Computed values

With LDA, we obtain for BiNaSSe (space group R3m) a mean electron effective mass of 0.18 m_e.

With SevenNet-l3i5 (machine-learned potential), we obtain for AlTl2NaF6 (space group Fm-3m) a bulk modulus of 42 GPa.

Calculations on RhLaTe (space group F-43m) with r²SCAN yield a bulk modulus of 93 GPa.

With HISS, we obtain for TaRuRhGa (space group F-43m) (on the lattice of ZrRuRhGa) (remark: without LO-TO splitting) a highest zone-center phonon frequency of 176 cm-1.

Calculations on Ba2Rh2Si (space group R-3m) with r²SCAN yield a density of 5.580 g/cm³, a mean distance to the nearest neighbour of 2.768 Å, a lattice constant a of 4.185 Å, a lattice constant c of 29.93 Å and a mean distance from the Si site to its 6 nearest neighbours of 2.491 Å.

Calculations on RuZr2Si2 (space group Immm) with GGA-PBEsol yield a volume of 16 Å³/atom.

Calculations on α-PbO (+1.5% strain applied along the [001] axis) with r2SCAN+rVV10 yield a lattice constant a of 3.984 Å, a density of 9.222 g/cm³, a mean distance to the nearest neighbour of 2.321 Å, a shortest distance from O to its first shell of neighbours of 2.321 Å, a longest distance from O to its first shell of neighbours of 2.321 Å and a mean transverse strain of -0.177 %. Experimentally, unstrained PbO (litharge, tetragonal, P4/nmm) has a density of 9.14 g/cm³ (specific gravity). Experimentally, unstrained PbO (tetragonal, P4/nmm) has a = 3.976, c = 5.023 Å.

Calculations on GaAuCa4 (space group P4/mmm) with GGA-PBEsol yield a volume of 29 Å³/atom.

With r2SCAN+D3(BJ), we obtain for Sb4Se4I3Cl (space group Cm) a volume of 32 Å³/atom.

With HSE, we obtain for In4Sb3N (space group P-43m) (remark: doubtful: it includes the strain energy of another functional's geometry) an energy of mixing from InSb and InN in the F-43m structure of 229.9 meV/atom.

With PET-OMat-S (machine-learned potential), we obtain for ZnNiSc2 (space group Fm-3m) (remark: without LO-TO splitting) a highest zone-center phonon frequency of 230 cm-1.

Calculations on Zn2Ag4CaSr5 (space group C2/m) with HSE12 yield a calculated band gap of 0.0 eV.

Calculations on InPtTa (space group F-43m) with PET-OMat-S (machine-learned potential) yield a formation energy of -0.4 eV/atom.

With HISS, we obtain for RaS2 (space group C2/c) ((001) biaxial strain, ε = -0.8%) a calculated band gap of 3.4 eV.

With r²SCAN, we obtain for CoBa3O6 (space group C2/m) (lattice parameters set to Ba3IrO6 values) (remark: without LO-TO splitting) a highest zone-center phonon frequency of 616 cm-1.

Calculations on Pb4SSe3 (space group R-3m) with HSE yield a formation energy of -0.6 eV/atom.